- a single Ta adatom on Si(111), with one CH3 on each top Si atom, unreacted with the surface: r2SCAN+rVV10 (remark: this method missed its lab check; may include a change of the surface itself; rests on an intact structure that is metastable against reacting with the surface; a lower structure may have been missed) adatom adsorption energy vs. free atom, sign chosen so that positive means bound 0.26 eV